Simulation summary

TM predicts that Rb2HfBr6 (I4/m) (remark: doubtful) has a ΔHf of -1.88 eV per atom. TPSS predicts that Sn4MgS5 (R-3m) (remark: doubtful: it includes the strain energy of another functional's geometry) has a ΔHf of -0.65 eV per atom.